With r2SCAN+SOC, we obtain for skutterudite iridium triarsenide (remark: The undoped crystal's own electrons and holes change the coefficient by 10 μV/K or more up to 10¹⁸ per cm³ at 600 K and up to 10¹⁸ at 900 K, and the second set's often at heavier doping and lower temperature too. Those values hang on the gap, and on giving electrons and holes the same relaxation time. r2SCAN usually makes a gap too narrow. HSE06 gives these bands a gap of 0.78 eV) a undoped carriers of each sign (300 K) of 1.7e+15 per cm³, a undoped carriers of each sign (600 K) of 3.7e+17 per cm³ and a undoped carriers of each sign (900 K) of 3e+18 per cm³.

Calculations on Nd2Zn6Ge3 (space group P-62m) with r2SCAN+SOC (remark: The undoped crystal's own electrons and holes change the coefficient by 10 μV/K or more up to 10²⁰ per cm³ at 300 K, up to 10²¹ at 600 K and up to 10²¹ at 900 K, and the second set's often at heavier doping and lower temperature too. Those values, of which some even have their sign reversed, hang on the overlap, and on giving electrons and holes the same relaxation time. r2SCAN can close a real gap) yield a undoped carriers of each sign (300 K) of 4.6e+20 per cm³, a undoped carriers of each sign (600 K) of 5.1e+20 per cm³ and a undoped carriers of each sign (900 K) of 6e+20 per cm³.

With r2SCAN+SOC, we obtain for orthorhombic PbHfS3 (space group Pnma) a undoped carriers of each sign (900 K) of 9.2e+15 per cm³.

With HSE06+SOC, we obtain for Sr2AuAs (space group Fm-3m) a undoped carriers of each sign (600 K) of 6.5e+16 per cm³ and a undoped carriers of each sign (900 K) of 1.5e+18 per cm³.